Computed values

transition-state theory with Eckart tunneling on ωB97M-V//ωB97X-D3(BJ) run on the gas-phase insertion MoCp2Cl2 + SiH2 → Mo(SiH2Cl)Cp2Cl (remark: this method missed its lab check on rates; spin-contaminated; overstated, as the saddle lies below the reactants; may be far slower at low pressure) finished: log10 of the rate constant in cm³ molecule⁻¹ s⁻¹ (100 °C, high-pressure limit) = -11.8, log10 of the rate constant in cm³ molecule⁻¹ s⁻¹ (200 °C, high-pressure limit) = -12.4, log10 of the rate constant in cm³ molecule⁻¹ s⁻¹ (300 °C, high-pressure limit) = -12.8, log10 of the rate constant in cm³ molecule⁻¹ s⁻¹ (400 °C, high-pressure limit) = -13.0
r²SCAN ΔSCF on r²SCAN+rVV10 geometries run on bare monoclinic HfO2(-111), surface Hf atom (bonded to 6 O, and to N of the adsorbate; 1.3 Å below the adsorbate-free surface's top heavy atom; one of 3 alike) beside the adsorbed product of the step ZrCp(NMe2)3 → Zr(C5H5)(NMe2)2* + NMe2*, coverage 0.76 per nm² (remark: its lab check passed, but had no case like this; the product may have lower forms; less sure for a transition metal in a compound) finished: core-level Hf 4f7/2 binding-energy shift (relative to the substrate's own line) = -0.03 eV, initial-state part of the Hf 4f7/2 shift (relative to the substrate's own line) = 0.02 eV, final-state (screening) part of the Hf 4f7/2 shift (relative to the substrate's own line) = -0.05 eV